DFT results

GGA-PBEsol gives an Au5 In2(110) slab in #15 (9.6 Å thin film) (remark: doubtful: the cells may differ in a second way, such as a distortion that only some of them made, so their differences needn't come from the stated change) a vacuum work function of 4.71 eV.

r²SCAN predicts that the (110) surface of CaY2Ru in P4/mmm (12.0 Å film) has a vacuum work function of 3.12 eV.

r²SCAN predicts that a Ca2 N2 Rh1(001) slab in #139 (12.2 Å thin film) has a vacuum work function of 2.54 eV.

r²SCAN predicts that the (100) surface of Sc5In2Al in I4/mmm (11.1 Å film) has a vacuum work function of 3.57 eV.

r²SCAN+rVV10 gives a Mo3 Ta4 W4(100) slab in #12 (14.3 Å thin film) a vacuum work function of 3.92 eV.

HSE predicts that the (010) surface of Sc5ZrRh6 in Cmmm (20.2 Å film) has a vacuum work function of 3.92 eV.

HSE gives a Nb5 V1(010) slab in #12 (6.8 Å thin film) a vacuum work function of 4.74 eV.

HSE predicts that a B2 C1 Ni2 Sc1(100) slab in #139 (10.0 Å thin film) has a vacuum work function of 4.30 eV.

HSE gives an Ag2 Ir1 Zn8(001) slab in #71 (17.0 Å thin film) a vacuum work function of 3.93 eV.

HSE predicts that a Ta5 W1(100) slab in #65 (13.8 Å thin film) has a vacuum work function of 4.92 eV.

GGA-PBEsol gives the (100) surface of CeNi2P2 in I4/mmm (3.9 Å film) a vacuum work function of 3.68 eV.

HSEsol predicts that a Ba1 Ge1 In1 Pd2(100) slab in #129 (4.5 Å thin film) has a vacuum work function of 3.12 eV.